* Hf4ZrSe8Te2 (Cm), ultrathin sheet, 1L: DFT (LDA) mean density of states in a window of roughly ±0.2 eV centred on E_F 0.158 states/eV per atom